Relaxed structures from a DFT study of N on O's site near the interface of amorphous Al2O3 on amorphous InGaZnO4

They can include metastable forms and reference structures, such as a clean host or a free molecule. Learned potentials proposed many of the starting structures, and made any amorphous part.

A periodic cell (Al104Ga40In40NO315Zn40, charge +2, net moment 1 μB), relaxed in HSE06:
540
Lattice="11 11 0 -11 11 0 0 0 25.6374" pbc="T T T"
O -3.462 9.453 0.191
O 0.225 9.871 0.204
O 0.291 20.895 0.243
Ga -2.727 3.679 0.331
O 7.61 9.418 0.261
Ga -2.68 14.729 0.288
In 2.545 3.835 0.491
In 2.59 14.888 0.511
Zn -4.091 11.22 0.648
Zn 6.991 11.223 0.597
O 5.674 7.133 0.658
O -5.285 7.159 0.654
In 3.508 7.23 0.686
Zn -7.424 11.503 0.662
Zn 3.629 11.463 0.771
O 1.401 7.648 0.976
In -1.647 9.047 1.006
O -1.985 5.228 1.083
In -0.055 6.103 1.115
In -7.414 7.463 1.052
Ga -5.272 16.268 1.1
O -2.054 16.32 1.075
Ga 5.698 16.278 1.078
In -0.046 17.089 1.109
O 1.393 18.666 1.099
In -1.552 20.028 1.06
O 5.936 14.2 1.225
O -5.099 14.263 1.205
O 3.844 5.307 1.314
O 3.848 16.344 1.291
Zn -0.1 2.882 1.634
O -7.626 9.774 1.569
O -1.891 13.675 1.604
Zn 0.018 13.842 1.608
O 0.402 0.975 1.729
O -2.004 2.613 1.71
O 0.376 11.913 1.709
O 3.039 13.127 1.68
O -7.873 13.165 1.656
Zn 1.353 9.538 1.806
Zn -9.494 9.576 1.803
N 3.23 9.818 1.885
O 0.925 4.428 2.176
O 0.928 15.447 2.163
O 3.864 8.684 2.28
O -5.196 11.293 2.318
O 6.161 11.325 2.332
O -2.232 10.547 2.443
O -1.404 7.487 2.462
O -1.299 18.477 2.533
O 8.962 10.425 2.605
Ga -5.174 13.106 2.571
Ga 6.02 13.095 2.639
O -4.596 5.517 2.873
Zn -2.547 5.707 2.923
O -4.643 16.706 2.943
Zn -2.502 16.78 2.944
O -6.672 7.669 3.05
Ga -0.668 11.271 3.052
Ga 10.495 11.257 3.129
In -6.705 9.848 3.449
O 1.045 6.767 3.529
O 0.314 9.668 3.468
Ga -8.087 13.012 3.453
Ga 2.876 12.968 3.482
Zn -2.132 13.84 3.506
O 0.517 20.681 3.492
Zn -2.092 2.768 3.644
O 1.149 17.698 3.695
Zn 2.889 7.334 3.778
O -3.82 13.036 3.818
Ga 1.46 4.957 3.901
Ga -0.354 7.918 3.91
O 4.665 13.568 3.86
O -6.351 13.702 3.893
Ga 1.402 15.853 3.93
Ga -0.176 18.934 3.932
In 7.433 10.758 4.049
Zn 5.04 15.612 4.006
Zn -5.972 15.681 4.038
In -3.616 10.89 4.122
O -8.045 11.344 4.143
O 7.223 12.992 4.103
O -1.665 4.507 4.295
O 3.286 5.455 4.348
In -4.949 7.303 4.252
O 6.005 9.211 4.268
O -1.671 15.526 4.25
Zn 2.959 18.08 4.285
O 1.831 3.111 4.416
O -4.947 9.359 4.388
O 1.659 13.997 4.353
O -0.733 1.422 4.537
In 6.196 7.234 4.528
O 2.796 11.407 4.465
O -0.886 12.434 4.455
O 3.262 16.136 4.545
O -3.073 6.876 4.993
Zn 1.462 9.989 5.029
Zn -9.316 10.136 5.042
In 4.426 10.288 5.001
O 2.967 8.684 5.095
O -7.945 8.808 5.12
O -2.934 17.883 5.165
O -2.241 10.053 5.486
Ga 5.691 13.329 5.516
Ga -5.234 13.402 5.51
Zn 0.161 3.035 5.636
Zn 0.111 13.983 5.639
O 6.18 15.126 5.576
O -4.758 15.205 5.551
O -0.363 8.085 5.699
O -0.296 19.155 5.718
O 0.947 4.985 5.809
O 8.582 10.218 5.772
O 6.031 11.49 5.798
O 0.885 15.922 5.839
O -4.382 11.866 5.948
In -2.752 4.987 5.967
In -2.586 15.934 6.039
O -5.899 6.806 6.098
O 5.078 6.789 6.202
In 2.821 4.023 6.299
In 2.78 15.033 6.357
In -1.281 11.575 6.461
O 4.075 13.286 6.538
In -2.354 8.227 6.558
In 9.919 11.575 6.62
O -6.83 13.319 6.559
Zn 0.256 6.528 6.719
O -10.078 10.738 6.733
O 0.747 10.7 6.714
Zn 0.389 17.559 6.715
In -2.161 19.224 6.722
In -7.038 8.291 6.929
O -1.362 13.663 6.942
O -1.262 2.672 7.009
In 3.626 7.969 7.009
Zn 2.553 11.946 7.017
O 3.808 10.201 7.069
Zn -8.228 11.943 7.089
O 1.497 2.575 7.16
O 1.422 13.568 7.176
O -6.803 10.386 7.301
Zn -5.362 5.385 7.398
O -1.605 6.322 7.361
Zn -5.289 16.34 7.44
O -1.442 17.227 7.414
O 1.838 18.685 7.584
O 1.628 7.66 7.691
In -4.611 10.827 7.687
In 6.741 10.786 7.666
O -3.548 4.475 7.813
O 7.137 8.747 7.827
O -3.947 8.809 7.796
O -3.517 15.467 7.844
O 3.987 4.505 7.932
Ga 0.899 20.283 7.906
Ga 0.777 9.337 7.974
O 3.998 15.46 7.973
O -2.54 11.436 8.163
O 8.6 11.494 8.311
O 6.14 12.883 8.459
In -2.9 13.563 8.533
In 8.138 13.626 8.543
Ga -6.581 13.739 8.542
Ga 4.426 13.671 8.466
O -0.804 19.904 8.482
O -0.89 9.067 8.708
O -4.909 12.913 8.66
In 0.293 3.087 8.802
In 0.274 14.02 8.856
Zn -2.444 5.579 9.02
O -6.77 8.322 9.033
O 4.199 8.339 8.997
Ga 3.921 10.228 8.975
O 3.355 12.107 8.989
O -7.643 12.182 9.073
Zn -2.327 16.5 9.057
Ga -7.09 10.211 9.191
O -5.08 6.102 9.286
O 5.891 6.123 9.302
O 1.99 9.752 9.349
O 0.017 1.115 9.422
O -8.996 9.772 9.352
O 0.025 12.063 9.515
O -1.5 3.876 9.643
In 6.294 8.139 9.639
O 5.721 10.427 9.59
Zn 2.289 18.566 9.568
Zn 2.21 7.712 9.741
In -4.691 8.138 9.65
O -1.515 14.76 9.652
O -5.281 10.389 9.793
O 1.666 3.957 10.049
In -1.601 10.944 10.01
O 1.716 14.898 10.016
Zn 1.733 11.491 10.146
Zn -9.291 11.555 10.072
Ga -0.986 18.931 10.077
O -2.689 7.095 10.249
Ga -1.028 7.938 10.225
O -2.636 18.055 10.213
O 4.56 14.369 10.315
Ga 4.701 5.325 10.418
In 9.481 11.238 10.437
O -6.503 14.476 10.351
Ga 4.723 16.256 10.38
O 0.511 17.938 10.387
O 0.475 6.971 10.491
Zn 6.071 12.278 10.453
Zn -4.845 12.241 10.559
O -2.893 12.509 10.594
O 7.995 12.717 10.605
O 3.218 6.46 10.798
O 3.243 17.404 10.76
Ga 2.869 3.061 11.196
Ga 2.909 14.019 11.184
O -1.232 20.373 11.261
O -1.258 9.408 11.367
In 1.22 16.328 11.602
In -1.832 3.042 11.721
In 1.194 5.356 11.669
O -8.807 12.439 11.676
O 2.216 12.415 11.706
O -7.593 9.359 11.842
In -1.796 13.831 11.779
O 5.89 8.528 11.912
O 3.361 9.35 11.886
O -5.556 5.911 12.037
Zn -3.499 6.361 12.011
Ga -6.762 7.502 11.987
Ga 4.233 7.539 12.015
O -5.089 8.462 11.975
Zn -3.419 17.277 11.959
O 5.455 5.961 12.062
O -5.737 12.223 12.235
O 5.291 12.198 12.197
O -0.04 3.705 12.317
O -0.031 14.688 12.255
O -0.87 1.031 12.44
Zn -5.997 10.332 12.421
Zn 4.947 10.344 12.435
O -2.874 15.521 12.39
O -2.88 4.634 12.459
O 2.893 15.261 12.494
O 2.84 4.265 12.553
O -0.85 12.081 12.799
Ga 0.92 1.251 12.97
Ga 0.975 12.272 13.061
Ga -1.189 19.918 13.064
Ga -1.205 8.974 13.171
O -2.703 18.779 13.186
O -2.7 7.792 13.261
Ga -8.708 9.112 13.314
Ga 2.275 9.099 13.373
O 0.548 19.27 13.407
Zn 4.364 4.91 13.458
O 3.269 7.344 13.54
O 0.533 8.285 13.479
Zn 4.378 15.882 13.47
O 3.267 18.363 13.515
O 0.63 16.607 13.637
O 0.572 5.631 13.69
Ga 6.685 8.447 13.747
Ga -5.05 13.041 13.694
Ga 5.987 13.006 13.662
O 7.853 13.185 13.733
Ga -4.314 8.459 13.809
O -3.196 13.186 13.767
O -9.498 10.748 13.871
O 1.557 10.759 13.927
O -5.11 14.845 14.022
O 5.904 14.8 14.005
Al 0.085 14.996 14.049
Al 0.048 4.01 14.12
Al -3.258 4.092 14.092
O -4.769 10.203 14.089
O 6.243 10.193 14.065
Al -3.23 15.064 14.057
O 0.822 2.411 14.346
O 1.046 13.541 14.333
O 9.514 9.991 14.524
Al 0.661 17.978 14.641
Al 0.629 6.994 14.712
O -1.503 9.953 14.671
In -1.685 12.075 14.809
In 9.314 12.096 14.797
O -1.538 14.815 14.83
O -1.591 3.823 14.878
O -3.511 16.584 15.031
O -3.552 5.603 15.07
O -7.917 9.241 15.101
O 3.122 9.23 15.13
O -5.271 7.629 15.249
O 5.755 7.606 15.206
Al -7.362 7.52 15.331
Al 3.652 7.504 15.345
O 4.134 16.707 15.348
O 4.138 5.693 15.366
O -5.685 12.465 15.372
O 5.347 12.455 15.356
Al -9.088 10.445 15.626
O -0.806 18.256 15.561
O -0.801 7.247 15.688
Al 1.964 10.449 15.668
Al -4.825 10.948 15.691
Al 6.193 10.93 15.671
O 1.977 17.779 15.75
O 3.058 3.386 15.798
O 1.983 6.771 15.774
O 3.092 14.414 15.845
Al -5.151 16.685 15.814
Al -5.18 5.723 15.869
O 0.67 4.249 16.032
Al -1.175 19.996 15.985
Al 1.381 2.507 16.075
Al 2.456 5.038 16.078
Al -2.38 6.51 16.095
Al 1.427 13.532 16.088
O 0.683 15.274 16.094
Al 2.457 16.056 16.097
Al -2.355 17.503 16.057
Al -1.166 8.991 16.15
O -3.188 11.338 16.228
O 7.836 11.317 16.214
O 8.2 8.276 16.336
O -8.779 11.993 16.302
O 2.27 12.01 16.321
O -2.83 8.263 16.388
O 0.496 9.67 16.384
Al -6.408 13.772 16.407
Al 4.613 13.759 16.409
O 0.437 20.682 16.37
O -0.509 1.869 16.484
O -0.448 12.885 16.454
Al -1.221 3.563 16.689
Al -1.147 14.59 16.657
O 5.544 9.748 16.788
O -5.481 9.771 16.815
O -5.242 15.104 16.777
O 5.745 15.113 16.779
Al 6.528 8.222 16.921
Al -4.503 8.237 16.956
O -2.091 5.14 17.217
O -2.899 13.823 17.231
O -2.042 16.155 17.189
O -7.044 7.675 17.296
O 3.968 7.663 17.291
O 8.057 13.805 17.261
O -4.306 17.396 17.339
O -4.357 6.405 17.391
Al -3.734 4.321 17.643
Al -3.695 15.33 17.61
O -8.291 10.172 17.7
O 2.742 10.173 17.709
O 2.506 5.198 17.848
Al 4.199 9.312 17.834
Al 7.903 12.143 17.781
Al -3.1 12.176 17.777
Al -6.831 9.323 17.851
O -6.722 12.944 17.919
O 4.318 12.931 17.928
O 2.528 16.219 17.865
O 1.521 2.583 18.047
Al 1.006 9.595 18.089
Al -8.38 12.054 18.14
O 1.553 13.583 18.071
Al 0.967 20.588 18.087
Al 2.653 12.064 18.152
Al 2.719 6.871 18.305
Al 2.734 17.882 18.342
O -0.685 3.516 18.498
O -0.83 9.102 18.511
O -0.661 14.522 18.498
Al 1.147 4.302 18.646
O 1.368 7.953 18.565
O 6.491 11.526 18.65
O -4.516 11.565 18.648
Al -0.1 12.799 18.647
O 1.377 18.954 18.566
O -0.794 20.101 18.608
Al -0.122 1.791 18.655
O -4.282 8.503 18.734
O 6.739 8.488 18.707
O -1.669 11.828 18.745
Al 1.171 15.307 18.654
O -10.139 11.215 18.839
O 0.869 11.21 18.84
O 9.318 11.816 18.773
O 0.112 5.748 18.884
O 0.142 16.748 18.936
Al -3.777 17.778 19.134
Al -1.552 5.055 19.206
Al -3.807 6.792 19.164
Al -0.316 7.44 19.25
Al -1.525 16.05 19.214
O -3.549 4.747 19.347
O -2.066 6.839 19.316
O -3.524 15.749 19.32
O -2.044 17.832 19.319
Al -0.296 18.445 19.292
Al -5.894 12.53 19.463
Al 5.125 12.507 19.478
O -6.462 9.366 19.633
O 4.563 9.354 19.614
Al -1.52 10.313 19.634
Al 9.484 10.306 19.674
Al -4.631 9.99 19.787
Al 6.387 9.969 19.782
O 3.466 6.731 19.909
O -7.667 11.903 19.882
O 3.354 11.887 19.892
O 3.474 17.736 19.947
O 1.88 4.249 20.343
O 5.954 6.388 20.325
O -5.045 6.396 20.383
O 1.917 15.23 20.35
O 0.452 1.928 20.451
O -3.009 10.182 20.488
O 7.992 10.153 20.509
O 0.465 12.921 20.46
O -5.031 13.826 20.451
O 5.984 13.8 20.468
Al -6.156 7.78 20.733
Al 4.854 7.769 20.673
Al -10.034 11.21 20.727
Al 0.972 11.209 20.727
O 2.058 9.768 20.84
Al -4.843 15.636 20.779
Al 6.152 15.624 20.803
O -1.233 4.709 20.932
O -8.94 9.772 20.861
Al -7.252 10.489 20.938
Al 3.759 10.459 20.944
O 5.579 11.346 20.886
O -5.436 11.377 20.876
O -1.236 15.709 20.947
Al 2.952 5.489 21.042
O 0.084 7.483 20.977
O 0.099 18.488 21.021
O -0.564 10.385 21.07
Al 2.964 16.477 21.069
O -0.568 21.399 21.109
Al 1.306 3.008 21.477
O -4.816 8.812 21.454
O 6.193 8.767 21.466
Al 1.328 13.998 21.483
O 4.373 4.605 21.661
Al 1.64 8.178 21.73
O 4.381 15.564 21.676
Al 0.05 5.788 21.782
Al -4.412 12.686 21.807
Al 6.607 12.657 21.815
Al 0.055 16.783 21.806
Al 1.66 19.176 21.769
O 3.624 8.264 21.928
O -7.393 8.24 22
O 1.817 6.304 22.121
Al -3.419 9.638 22.115
Al 7.588 9.606 22.134
O 1.823 17.285 22.146
O 8.271 13.345 22.24
O -2.751 13.367 22.248
O -3.814 4.84 22.315
O -3.828 15.879 22.303
Al -2.121 4.202 22.387
Al -2.137 15.221 22.395
O -10.002 11.482 22.544
O 2.692 13.431 22.542
O -8.309 13.468 22.511
O 0.44 3.986 22.63
O 1.003 11.449 22.557
O 0.455 14.982 22.624
O -7.133 10.944 22.752
O 3.872 10.91 22.767
Al -0.42 10.246 22.852
Al 4.15 14.338 22.937
Al -6.859 14.38 22.92
Al -0.388 21.24 22.881
O -1.966 9.075 22.969
O 9.055 9.07 22.997
O -4.006 11.124 22.998
O 7.009 11.101 23.007
O -1.215 5.932 23.069
O 5.606 13.347 23.145
O -5.392 13.416 23.125
O -1.229 16.933 23.082
O 0.716 8.846 23.225
Al 2.472 11.817 23.345
Al -8.529 11.86 23.304
O 0.772 19.863 23.278
Al 4.193 8.007 23.536
O -5.962 6.46 23.635
Al -6.859 7.918 23.622
Al -4.429 5.737 23.718
O 5.004 6.499 23.669
Al -1.742 7.455 23.722
Al -5.646 10.841 23.719
Al 5.368 10.871 23.732
Al -4.45 16.769 23.711
Al 8.728 12.726 23.845
Al -1.733 18.454 23.758
Al -2.308 12.716 23.851
O -1.675 3.531 24.204
O -3.423 7.139 24.184
O -5.65 9.135 24.237
O -1.018 11.52 24.167
O 10.007 11.529 24.198
O -1.666 14.527 24.202
O -3.429 18.154 24.207
Al 0.103 3.933 24.319
O 5.389 9.157 24.268
Al 0.127 14.88 24.31
O 2.814 8.136 24.62
O 4.081 14.441 24.713
O -6.936 14.48 24.695
O 2.836 19.039 24.764
Al 0.99 8.396 24.936
O 2.191 11.452 25.017
O -8.846 11.559 24.97
Al 5.73 13.632 25.045
Al -5.266 13.67 25.008
Al 1.052 19.376 24.997
O -4.321 4.577 25.103
O -4.321 15.594 25.079
O 1.04 5.118 25.206
O -0.766 7.64 25.195
Al -4.47 8.191 25.164
Al 6.551 8.2 25.226
O -5.791 11.826 25.21
O 7.531 12.948 25.16
O -3.492 12.966 25.177
O 1.014 16.079 25.214
O -0.724 18.641 25.216
O 5.218 11.8 25.255
O 0.621 13.52 25.312
O 0.574 2.582 25.364
Al 0.449 0.734 25.506
Al 0.458 11.7 25.489
